Computed values

GFN1-xTB (tight binding) predicts that orthorhombic AlB₃N₄ in Pmm2 (pressure: 6 GPa) has a cell volume per atom of 9 A^3/atom.